Sr2Zn3 [Cmcm, No. 63] was studied in DFT (r2SCAN), where its heat of formation equals -0.2 eV/atom.
Ag2BeSnTe4 [I-42m] was studied in r²SCAN+rVV10, where its heat of formation equals -0.2 eV/atom.